Computed values

Formula; Space group; Method; Softest optical mode frequency at q = 0 (negative if unstable) [cm⁻¹]
Ga1 Pt2 Sc1; No. 225; r²SCAN; 57.54